{"formula": "(2×1)-O/Mo(110) with 1/2 ML of O at 3-fold sites", "case": "reaction SiMe3(NMe2) → C5H14NSi* + H* (by C-H scission, on the surface's metal atoms; SiMe3(NMe2) = (dimethylamino)trimethylsilane), 1.12 nm² cell", "xc": "RPBE//r2SCAN+rVV10", "remark": "not checked against measurements", "adsorbed-product state energy with respect to the isolated reactants (with annealing of the surface) [eV]": 0.82}